Computed values

Task: estimate the r²SCAN+rVV10 result for a surface N atom (bonded to 3 Ga, and to Si of the adsorbate; 0.2 Å above the adsorbate-free surface's top heavy atom) beside reacted SiMe3Cl (split into C2H6ClSi (on Ga and N) and CH3 (on Ga)) on clean (101̄0) surface of GaN (coverage = 1.01/nm2) (remark: other products may be lower).
Answer: shortest bond length N-Ga 2.00 Å, longest bond length N-Ga 2.07 Å and bond length N-Si (to the adsorbate) 1.73 Å